First-principles data

At the harmonic transition-state theory on rev-vdW-DF2 level, the reaction CHCCHCC* → CHCCCC* + H* on Al/Ru-terminated RuAl(110) (remark: this method missed its lab check on barriers) shows a log₁₀ of the forward rate constant k_f (s⁻¹) at 200 °C of -0.5, a log₁₀ of the forward rate constant k_f (s⁻¹) at 300 °C of 2.0, a log₁₀ of the forward rate constant k_f (s⁻¹) at 400 °C of 3.7 and a log10 of the reverse rate coefficient in s⁻¹ per surface site at 300 °C, for unit coverages of the reacting species of 6.4. According to hybrid DFT (HSE06), H_i in the interfacial region of SiO2 on Ge(001) (4.2 Å into the Ge from interface 2, bonded to 2 Ge at charge +1, bonded to 1 Ge at charge -1) (remark: one site in one model; this method missed its lab check) has an isotropic Ge-73 hyperfine coupling constant of the atom with the largest spin density, charge state 0 of -74.8 MHz. According to binary-encounter-Bethe (BEB) theory on G0W0 levels//ωB97X-D3(BJ), gaseous BMe(PH3) (name: methyl(phosphine)boron) (remark: this method missed its lab check; a ground state's spin is unsure) has a maximum of the total ionization cross section σ_ion(E) for electron collisions of 11.3 Å². At the PBEsol ΔSCF on r2SCAN+rVV10 geometries level, an N atom (bonded to O, and to 3 Al of the surface) of intact adsorbed NO on bare Al(111) (coverage 0.91 per nm²) (remark: not checked against measurements; at best metastable, as a reacted form is lower) shows a XPS chemical shift of N 1s vs. N bonded to 3 H in NH3(g) (adsorbate-free surface work function added) of -3.63 eV. According to PBE0-D3(BJ)/SMD//B3LYP-D4, the reaction of the HF2⁻ anion with Sn(OH)3–OSn(OH)3 (model compound for SnO2) that cleaves the Sn–O linkage in water (4 further explicit waters, etchant at 1 mol/L, a path on which the metal first binds the new group) (remark: this method missed its lab check; includes the metal's uptake of water; the metal may hold too few waters; forms with a further bridge, which can be much lower, were left out) has a Gibbs energy ΔG of the post-reactive complex relative to the reactants at infinite separation (25 °C) of -119.2 kJ/mol. At the LAK on r2SCAN geometries level, heavily sulfur-doped SiGe (F-43m, 1.5×10²¹ dopant atoms/cm³ on 6.25% of the germanium sites) (ordered alloy, periodic array of neutral dopants, at the undoped r2SCAN lattice, no spin-orbit coupling) (remark: not checked against measurements; its carriers are neither clearly free nor bound; the conduction band edge is ill-defined) shows a shift with doping of the lowest-lying state of the split conduction band minimum (CBM) of -0.375 eV, an unfolded spectral weight of the lowest component of the split conduction band minimum of 57 %, a ΔE_C on doping, 2nd-lowest sublevel of the split edge of 0.214 eV and a spectral weight of the second-lowest level formed by splitting of the conduction band edge E_c of 34 %. At the DFT (r2SCAN) level, a lithium–boron defect pair (Li_Ga–B_Ga) in wurtzite GaN (charge -2, C1 symmetry) (remark: further local modes may be missing) shows a shortest B–N bond length at the defect of 1.553 angstrom and a total spin magnetic moment of 0 μB. At the r2SCAN+rVV10//rev-vdW-DF2 level, the reaction BH2N(C(CH3)(NCH3))(CH3)* → BHN(C(CH3)(NCH3))(CH3)* + H* on Ru(10-11) (remark: the same calculation in rev-vdW-DF2 missed its lab check) shows a transition-state level on the energy profile, with the gas-phase reactant as zero of -4.16 eV.